Calculated properties

crystal; space group; case; theory; result
Pb2GeSn; R-3m; -; PBEsol; average volume per atom 34.8 A^3/atom
Cd3BeO4; I-42m, No. 121; -; r2SCAN; CBM effective mass 0.17 m0
In2Al2NP3; Pmm2; -1.5% uniaxial strain along [010]; PBEsol; "total energy per atom referenced to zero strain 1.850 meV/atom; applied uniaxial stress (σ > 0 for tension) -1.954 GPa"
alpha-Bi2Te3; -; -3.6% [1-100] uniaxial strain; r²SCAN+D3(BJ); min. optical phonon freq. at Γ (imag. as negative) 38.47 cm^-1
TaPt2; Immm; -; r2SCAN; "e-ph coupling constant 0.469; average distance an electron travels between collisions at 300 K 8.356 nm"
PtAg9; P4/mmm, No. 123; -; PBEsol; formation energy 0.00 eV/atom
RhPS; P2_13, No. 198; fixed RhPSe cell; LAK; computed minimum direct energy gap 1.956 eV
ZnAg2SiS2TeSe; P1, No. 1; -; PBEsol; CBM effective mass 0.13 m0